Calculated properties

Q: What does PET-MAD-S 1.6 (machine-learned potential) give for Pb5HgSSe5 [R3] (remark: without LO-TO splitting)?
A: The highest zone-center phonon is 184 cm⁻¹.